DFT (LDA) run on tetragonal FeSe in P4/nmm, No. 129 (remark: doubtful) finished: density of states within about 0.2 eV of the Fermi energy = 0.747 states/eV per atom, mean Fermi velocity ⟨v_F⟩ = 2.502 10⁵ m/s
DFT-PBEsol run on SiAs, sheet finished: electron affinity = 3.79 eV
DFT-HSE06 run on monoclinic CrCl3, nanosheet, layer count 2 finished: total magnetic moment per atom = 0.75 μ_B/atom
DFT-PBE run on trigonal TaWS3Te in P3m1, No. 156, substitutional chromium on the tungsten site, 1-in-4 replacement (remark: doubtful) finished: density of states within about 0.4 eV of the Fermi energy = 0.386 states/eV per atom
DFT (LDA) run on tetragonal Zr3Ga2 in P4/mbm, No. 127, (100) facet, 3.6 Å thick (remark: doubtful: it includes the strain energy of another functional's geometry) finished: γ_surf = 2.30 J m⁻²
DFT-PBE run on TiTaRu2 in Fm-3m, (110) surface, 8.8 Å film finished: work function = 4.52 eV
DFT-PBEsol run on In2AlAs3 in I-4m2, (100) surface, 6.3 Å film finished: valence band maximum below the vacuum level = 5.00 eV
rSCAN run on rhombohedral ordered In0.5Ga0.5S0.5Se0.5 in R3m, No. 160, nanosheet, layer count 3 (remark: doubtful) finished: valence band maximum below the vacuum level = 5.94 eV